Calculations on tetragonal LuRhIn$_{5}$ (P4/mmm) (on the lattice of ScRhIn5) with r2SCAN meta-GGA yield a density of states within about 0.2 eV of the Fermi energy of 0.283 states/eV per atom.